Simulation summary

(001)-oriented La2Au4Ag3 surface (Fmmm, no. 69), 21.7 Å film by BEEF-vdW (remark: doubtful: it includes the strain energy of another functional's geometry) -> surface energy 0.8 J/m²
Cu2ZnSnS4 (I-42m), Be substituting for Sn, 1 in 4 by DFT (PBEsol) -> substitution energy -0.4 eV
InGaSb2 (Pmn21) by DFT (PBEsol) -> theoretical band gap 0.0 eV [measured: Ga0.5In0.5Sb (alloy, F-43m): band gap 0.34 eV]
Rh3Ga (Pm-3m, no. 221) by PET-OMat-S (machine-learned potential) -> bulk modulus 208 GPa
C15 PuPt2 by MS1 -> density of states within about 0.4 eV of the Fermi level 2.151 states/eV per atom, spin polarisation near the Fermi level 80.23 %, largest spin moment on one atom 5.198 μB
LaPd8Cu4 (C2/m, no. 12), Au-for-Pd substitution (12-fold site), 1 in 16 by HSE06 hybrid DFT -> density of states within about 0.4 eV of the Fermi level 0.277 states/eV per atom
In2PSb (Pm), neutral In-on-P antisite (site 2 of 3), 24-atom cell by r2SCAN meta-GGA -> mean outward shift of the defect site's first shell of neighbours 0.173 Å, largest shift of a host atom 0.303 Å
GaBP2 (P3m1), (11-20) surface, 8.7 Å film by MS0 -> electron affinity 4.1 eV
Ga4NAs2Sb (I-42m, no. 121) by DFT (PBEsol) -> formation energy -0.2 eV per atom
ZnC (P-3m1) by r2SCAN+D3(BJ) -> density of states within about 0.4 eV of the Fermi level 0.128 states/eV per atom
CrZn6 (I4/mmm, no. 139), Cd-for-Zn substitution (site 1 of 2), 1 in 24 by r2SCAN meta-GGA -> substitution energy 0.4 eV
Ti6CN2 (P42/mnm, no. 136) by HSE06 hybrid DFT -> density of states within about 0.4 eV of the Fermi level 0.376 states/eV per atom
(10-10)-oriented Zr3RhNi2Ga3 surface (P-62m, no. 189), 6.0 Å film by r2SCAN meta-GGA -> density of states within about 0.2 eV of the Fermi level 1.101 states/eV per atom
TaSi3C4 (Amm2, no. 38), neutral Si vacancy (site 1 of 2), 32-atom cell, from the pure elements by HSE06 hybrid DFT (remark: doubtful: it includes the strain energy of another functional's geometry) -> formation energy 2.5 eV
BeAg2SnS4 (I-4), (100) surface, 11.3 Å film by r2SCAN meta-GGA -> electron affinity 4.0 eV
ScHfIr2 (P4/mmm), (110) surface, 4.4 Å film by HSE06 hybrid DFT -> work function 4.0 eV
Cd4Hg2Se3Te3 (P3m1, no. 156), Ag-for-Hg substitution (next to 1 Se and 3 Te), 1 in 6 by r2SCAN meta-GGA -> lattice constant a 4.467 Å, lattice constant c 22.03 Å, mean distance from the doped site to its 4 nearest neighbours 2.704 Å, change in volume per atom -0.994 %
Pb3S2Se (Immm), (100) surface, 8.4 Å film by optPBE-vdW -> electron affinity 3.5 eV
2H-NbSe2 (P63/mmc) by r2SCAN+D3(BJ) -> lattice constant a 3.457 Å, lattice constant c 12.91 Å [measured: a = 3.442, c = 12.54 Å (2Ha-NbS2 type, 293 K)]
Ti4C3S (P63/mmc, no. 194) by r2SCAN+D3(BJ) -> density of states within about 0.4 eV of the Fermi level 0.267 states/eV per atom
Ba2LaFe3O9 (P-3m1, no. 164), neutral O vacancy (site 1 of 2), 45-atom cell by r2SCAN meta-GGA -> mean outward shift of the defect site's first shell of neighbours 0.095 Å, largest shift of a host atom 0.225 Å
GeSi4C4Sn (I-4, no. 82), Ga-for-Ge substitution, 1 in 4 by mBJ -> net spin moment of the cell 1 μB, largest spin moment on one atom 0.162 μB
TaNbMoMn (P4mm, no. 99), Cr-for-Mn substitution, 1 in 8 by DFT (PBEsol) -> density of states within about 0.4 eV of the Fermi level 0.680 states/eV per atom
(100)-oriented Hf4Ru3Ir surface (I4/mmm, no. 139), 11.4 Å film by HSE06 hybrid DFT -> density of states within about 0.2 eV of the Fermi level 0.369 states/eV per atom
Pt3Ag2 (P1, no. 1), Mg-for-Ag substitution (site 3 of 4), 1 in 12 by r2SCAN meta-GGA -> substitution energy -2.1 eV
rhombohedral tetraaluminium tricarbide, Cr-for-Al substitution (4-fold site), 1 in 36 by AM05 -> net spin moment of the cell 2.994 μB, largest spin moment on one atom 2.286 μB
In3Se2S (P3m1, no. 156), As-for-Se substitution (site 1 of 4), 1 in 12 by DFT-LDA (remark: doubtful) -> net spin moment of the cell 0.231 μB, largest spin moment on one atom 0.065 μB
pentatitanium trisilicide (P63/mcm, no. 193), Na-for-Si substitution, 1 in 12 by r2SCAN+D3(BJ)-ATM -> substitution energy 5.8 eV
Ca2SnO4 (Pbam), Sc substituting for Ca, 1 in 8 by DFT (PBEsol) -> substitution energy 0.2 eV
(001)-oriented Rh2Ni3 surface (Immm, no. 71), 6.4 Å film by r2SCAN+rVV10 -> density of states within about 0.2 eV of the Fermi level 1.088 states/eV per atom, spin polarisation near the Fermi level -64.41 %, largest spin moment on one atom 1.123 μB
(110)-oriented Ba2SrGa surface (P4/mmm, no. 123), 8.7 Å film by r2SCAN meta-GGA -> surface energy 0.4 J/m²
(001)-oriented IrBiP surface (P21/c, no. 14), 5.9 Å film by HSE06 hybrid DFT (remark: doubtful) -> work function 4.5 eV